r²SCAN+U+rVV10 predicts that Na3Fe4O8 in P-1 (remark: the magnetic order is undecided) has a largest atomic moment of 3.96 μB, a magnetisation of 0.63 T and a lead of parallel spins over the best other order of -7.2 meV per magnetic atom.
r²SCAN+rVV10 predicts that VIn15P16 in I-43m, No. 217 has a shear modulus of 33 GPa and a Young's modulus of 85 GPa.
r²SCAN predicts that RuSO4 in Cmcm, No. 63 has a volume of 11.3 Å³/atom.
r²SCAN predicts that ZnGa2SiAs4 in I-42m, No. 121 has a volume of 22.1 Å³/atom.
r²SCAN+rVV10 gives Cu2MgSiTe4 in I-42m, No. 121 an energy of formation of -0.32 eV/atom.
r²SCAN gives the (10-10) surface plane of Al35NbN36 in P3m1, No. 156 a surface energy of 2.21 J/m2.
r²SCAN gives TiNi3Al2 in P-3m1, No. 164 a shear modulus of 82 GPa and a Young's modulus of 213 GPa.
In experiments on SnTe (cubic, Fm-3m), the density is 6.45 g/cm³. rev-vdW-DF2 predicts that SnTe in Cmcm has a density of 6.31 g/cm³ and an energy above competing phases of 29 meV/atom.